Computed values

[GGA-PBEsol] cubic Cs2NaAsBr6 (#225): volume = 33.4 A^3/atom
[HISS+SOC] tetragonal AgAuGa2Se4 (#82): volume = 24.4 A^3/atom
[GGA-PBEsol] tetragonal ScZr3Al2 (#115): volume = 20.8 A^3/atom
[GGA-PBEsol] cubic LiTiRhGe (#216): volume = 13.4 A^3/atom